Simulation summary

RPBE predicts that an ordered substitutional alloy with Pd occupying 1/16 of the Cu sites in Cu [Fm-3m] (neutral Cu15Pd cell, space group Im-3m) has a mean lattice parameter ⟨a⟩ (host-cell basis) of 3.696 angstrom. PBEsol gives an ordered substitutional alloy with Mn occupying 1/8 of the Ti sites in TiN [Fm-3m] (neutral Ti7MnN8 cell of symmetry Fm-3m) a mean lattice parameter ⟨a⟩ (host-cell basis) of 4.197 angstrom. r2SCAN gives an ordered substitutional alloy with Te occupying 1/16 of the W sites in W [Im-3m] (W15Te cell in Pm-3m, no net charge) a mean lattice parameter ⟨a⟩ (host-cell basis) of 3.180 angstrom.